Calculated properties

DFT-r2SCAN gives the point defect Se(O) in α-NbO₂ (site 16f (3 × Nb, mean bond length 2.04 Å)) a selenium Bader net charge at a total defect charge of 0 of -0.79 e. r²SCAN+rVV10 predicts that the point defect Se(Te) in rhombohedral Bi₂Te₃ (Wyckoff 3a site, 6-fold coordinated by Bi, mean neighbour distance 3.27 Å) has a selenium Bader net charge at a total defect charge of 0 of -0.86 e.